Calculated properties

r²SCAN+D3(BJ) run on Sn3SSe5 [Cm] (remark: doubtful) finished: conduction-band effective mass = 0.34 m0